fluorite neptunia | r2SCAN meta-GGA | mass density 11.17 g/cm³ | energy above the lowest-energy combination of other phases -146 meV per atom | cohesive energy 7.04 eV/atom; vs experiment: density 11.11 g/cm³ (cubic)
Mg2BiN [R-3m] | r²SCAN+rVV10 | mass density 6.48 g/cm³ | energy above the lowest-energy combination of other phases 23 meV per atom | cohesive energy 3.40 eV/atom | total density of states (TDOS) at EF 0.10 per eV per atom
Li₂BeI₄ [I4̄] | r²SCAN+rVV10 | mass density 3.97 g/cm³ | energy above the lowest-energy combination of other phases 14 meV per atom | cohesive energy 2.89 eV/atom
Ni₂HfSi [Fm3̄m] | r2SCAN meta-GGA | mass density 10.30 g/cm³ | energy above the lowest-energy combination of other phases 216 meV per atom | cohesive energy 5.69 eV/atom | total density of states (TDOS) at EF 0.44 per eV per atom
Al2SbAs [I-42d] | r²SCAN+rVV10 | mass density 4.04 g/cm³ | energy above the lowest-energy combination of other phases 18 meV per atom | cohesive energy 3.74 eV/atom
Ag₃Hf₂F₁₄ [P1̄] | r2SCAN meta-GGA | mass density 5.60 g/cm³ | energy above the lowest-energy combination of other phases 25 meV per atom | cohesive energy 4.52 eV/atom
ThCo5 [P6/mmm] | r2SCAN meta-GGA | mass density 10.31 g/cm³ | cohesive energy 4.96 eV/atom | total density of states (TDOS) at EF 0.916 per eV per atom
GePN₃ [P2₁] | r2SCAN meta-GGA | mass density 4.05 g/cm³ | energy above the lowest-energy combination of other phases 24 meV per atom | cohesive energy 4.60 eV/atom
MoSi2-type Ti2Pd [I4/mmm] | r2SCAN meta-GGA | mass density 7.03 g/cm³ | energy above the lowest-energy combination of other phases -31 meV per atom | cohesive energy 4.94 eV/atom | total density of states (TDOS) at EF 0.58 per eV per atom
Sc₂TiO₅ [Cmc2₁] | r2SCAN meta-GGA | mass density 3.63 g/cm³ | energy above the lowest-energy combination of other phases -6 meV per atom | cohesive energy 7.02 eV/atom
Y₂Cu₂O₅ [Pnma] | r²SCAN+U | mass density 5.16 g/cm³ | energy above the lowest-energy combination of other phases 49 meV per atom
Cu₂HgSiTeS₃ [Cm] | r2SCAN meta-GGA | mass density 5.66 g/cm³ | energy above the lowest-energy combination of other phases 91 meV per atom | cohesive energy 3.38 eV/atom
La₂Co₂Rh₃B₄ [Fmmm] | r2SCAN meta-GGA | mass density 8.50 g/cm³ | energy above the lowest-energy combination of other phases 11 meV per atom | cohesive energy 5.91 eV/atom | total density of states (TDOS) at EF 0.37 per eV per atom
Mn₂Pt₅Ga [Pbam] | r2SCAN meta-GGA | mass density 16.14 g/cm³ | energy above the lowest-energy combination of other phases -27 meV per atom | cohesive energy 5.37 eV/atom | total density of states (TDOS) at EF 0.36 per eV per atom
TiCrC₂ [R3̄m] | r2SCAN meta-GGA | mass density 5.45 g/cm³ | energy above the lowest-energy combination of other phases 67 meV per atom | cohesive energy 6.27 eV/atom | total density of states (TDOS) at EF 0.49 per eV per atom
Pd₄Se [P4̄2₁c] | r2SCAN meta-GGA | mass density 10.60 g/cm³ | energy above the lowest-energy combination of other phases -8 meV per atom | cohesive energy 3.96 eV/atom | total density of states (TDOS) at EF 0.45 per eV per atom; vs experiment: density 10.74 g/cm³ (pycnometry)
Sc₂SnSb [Cmcm] | r2SCAN meta-GGA | mass density 5.56 g/cm³ | energy above the lowest-energy combination of other phases 23 meV per atom | cohesive energy 4.35 eV/atom | total density of states (TDOS) at EF 0.375 per eV per atom
TiTaN [P4/nmm] | r2SCAN meta-GGA | mass density 10.62 g/cm³ | energy above the lowest-energy combination of other phases 58 meV per atom | cohesive energy 7.06 eV/atom | total density of states (TDOS) at EF 0.40 per eV per atom
O'3-NaNiO2 [C2/m] | r2SCAN meta-GGA | mass density 4.83 g/cm³ | energy above the lowest-energy combination of other phases -24 meV per atom | cohesive energy 4.26 eV/atom; vs experiment: density 4.72 g/cm³ (monoclinic low-temperature form)
Au7CdAl2 [I4/mmm] | r2SCAN meta-GGA | mass density 14.09 g/cm³ | energy above the lowest-energy combination of other phases 3 meV per atom | cohesive energy 3.45 eV/atom | total density of states (TDOS) at EF 0.29 per eV per atom
ScCo2Al [Fm-3m] | r2SCAN meta-GGA | mass density 5.99 g/cm³ | energy above the lowest-energy combination of other phases 4 meV per atom | cohesive energy 4.69 eV/atom | total density of states (TDOS) at EF 0.30 per eV per atom
MgGaF₅ [C2/c] | r2SCAN meta-GGA | mass density 3.80 g/cm³ | energy above the lowest-energy combination of other phases 66 meV per atom | cohesive energy 4.51 eV/atom
Ba₂Ti₃O₈ [C2/c] | r²SCAN+U | mass density 4.63 g/cm³ | energy above the lowest-energy combination of other phases 62 meV per atom; vs experiment: Ba2Ti3O8 (phase not stated): density 5.91 g/cm³
LiIr₃ [P6₃/mmc], spin polarization neglected | r2SCAN meta-GGA | mass density 18.03 g/cm³ | cohesive energy 5.70 eV/atom | total density of states (TDOS) at EF 1.179 per eV per atom
Zr₂RuAl₃ [P6₃/mmc] | r2SCAN meta-GGA | mass density 5.90 g/cm³ | energy above the lowest-energy combination of other phases 3 meV per atom | cohesive energy 5.43 eV/atom | total density of states (TDOS) at EF 0.58 per eV per atom
Co₃ZnB₂ [C2/m] | r2SCAN meta-GGA | mass density 8.02 g/cm³ | energy above the lowest-energy combination of other phases 43 meV per atom | cohesive energy 4.84 eV/atom | total density of states (TDOS) at EF 0.33 per eV per atom
TiNb₃O₆ [R3̄] | r2SCAN meta-GGA | mass density 5.37 g/cm³ | energy above the lowest-energy combination of other phases -53 meV per atom | cohesive energy 6.87 eV/atom
Li₄Mn₃O₈ [C2/m] | r²SCAN+U | mass density 4.01 g/cm³ | energy above the lowest-energy combination of other phases 56 meV per atom
aluminum(III) oxide [Cmc2₁] | r2SCAN meta-GGA | mass density 2.58 g/cm³ | energy above the lowest-energy combination of other phases 98 meV per atom | cohesive energy 6.35 eV/atom; vs experiment: Al2O3 (phase not stated): density 3.99 g/cm³ (298 K, hexagonal); Al2O3 (rhombohedral, R-3c): cohesive energy 6.38 eV per atom (atomization enthalpy at 298 K, thermochemical cycle)
Ta3BeB3 [Cmcm] | r2SCAN meta-GGA | mass density 12.80 g/cm³ | energy above the lowest-energy combination of other phases 66 meV per atom | cohesive energy 7.36 eV/atom | total density of states (TDOS) at EF 0.12 per eV per atom
Mn₂GeS₄ [Pnma] | r2SCAN meta-GGA | mass density 3.64 g/cm³ | energy above the lowest-energy combination of other phases -2 meV per atom | cohesive energy 3.98 eV/atom; vs experiment: density 3.59 g/cm³ (olivine, X-ray density)
AgMnF6 [P-1] | r²SCAN+U | mass density 4.53 g/cm³ | energy above the lowest-energy combination of other phases -54 meV per atom